Task: estimate the PBEsol result for CN2O3Ti12 (No. 35).
Answer: enthalpy of formation -1.59 eV atom⁻¹

Experimentally, WO3 (P21/c) has a formation enthalpy of -842.91 kJ/mol (single crystal, 298.15 K, bomb calorimetry).
Task: estimate the r2SCAN result for γ-tungsten(VI) oxide (remark: doubtful: it includes the strain energy of another functional's geometry).
Answer: enthalpy of formation -2.31 eV atom⁻¹

Task: estimate the HSE06 result for Au2CdSiSe4 (Pmn21).
Answer: enthalpy of formation -0.35 eV atom⁻¹

Q: What does LAK give for AgBiF4 (No. 123) (remark: doubtful: it includes the strain energy of another functional's geometry)?
A: The enthalpy of formation is -2.34 eV atom⁻¹.

Task: estimate the PBEsol result for CoFeNi3Pt2 (No. 10).
Answer: enthalpy of formation 0.01 eV atom⁻¹

Task: estimate the SevenNet-l3i5 (machine-learned potential) result for Ba2Y4Se3S3 (C2/m).
Answer: enthalpy of formation -1.92 eV atom⁻¹

Q: What does rev-vdW-DF2 give for Br8InO2TlW2 (No. 2) (remark: doubtful: it relaxed to a cell whose proportions differ from the given one's by over 8%)?
A: The enthalpy of formation is -1.14 eV atom⁻¹.

Q: What does TM give for FeIn3 (No. 136) (remark: doubtful: it includes the strain energy of another functional's geometry)?
A: The enthalpy of formation is 0.05 eV atom⁻¹.

Task: estimate the PET-OMat-S (machine-learned potential) result for AlBaHSn (No. 156).
Answer: enthalpy of formation -0.50 eV atom⁻¹

Q: What does MS-PBEl give for Au2BiSn (No. 187) (remark: doubtful: it includes the strain energy of another functional's geometry)?
A: The enthalpy of formation is -0.15 eV atom⁻¹.

Q: What does r2SCAN give for F7GaRbSc (No. 38)?
A: The enthalpy of formation is -3.47 eV atom⁻¹.

Task: estimate the MACE-MPA-0 (machine-learned potential) result for Ag8Ga2In (No. 8).
Answer: enthalpy of formation -0.03 eV atom⁻¹

Q: What does RPA@r2SCAN give for Cr2Nb5V (No. 5) (remark: doubtful: it includes the strain energy of another functional's geometry)?
A: The enthalpy of formation is 0.07 eV atom⁻¹.

Q: What does PET-OMat-S (machine-learned potential) give for TaRhCoZn (F-43m)?
A: The enthalpy of formation is -0.36 eV atom⁻¹.

Task: estimate the vdW-DF3-opt1 result for Au6Ba2MgSi (No. 166) (remark: doubtful: it includes the strain energy of another functional's geometry).
Answer: enthalpy of formation -0.54 eV atom⁻¹

Q: What does HSE06 give for Fe8GeSi3Zr2 (No. 38) (remark: doubtful)?
A: The enthalpy of formation is -0.34 eV atom⁻¹.

Q: What does r2SCAN give for Cu2ZnZr (No. 225)?
A: The enthalpy of formation is -0.25 eV atom⁻¹.

Q: What does r2SCAN give for Au7PdRh (No. 44)?
A: The enthalpy of formation is 0.03 eV atom⁻¹.

Q: What does HSE06 give for Cs2KMoBrCl5 (I4mm)?
A: The enthalpy of formation is -1.73 eV atom⁻¹.

Task: estimate the PBEsol result for Au2Pd5Zn2 (No. 12).
Answer: enthalpy of formation -0.30 eV atom⁻¹

Task: estimate the rev-vdW-DF2 result for Bi2In2Sb2Se9 (No. 12).
Answer: enthalpy of formation -0.38 eV atom⁻¹

Task: estimate the HSE06 result for Ge2HfNb2Ti (No. 107) (remark: doubtful: it includes the strain energy of another functional's geometry).
Answer: enthalpy of formation -0.66 eV atom⁻¹

Q: What does LDA give for BCuIr (No. 43) (remark: doubtful: it includes the strain energy of another functional's geometry)?
A: The enthalpy of formation is -0.16 eV atom⁻¹.

Q: What does HSE06 give for BaCu2P2 (No. 139) (remark: doubtful: it includes the strain energy of another functional's geometry)?
A: The enthalpy of formation is -0.54 eV atom⁻¹.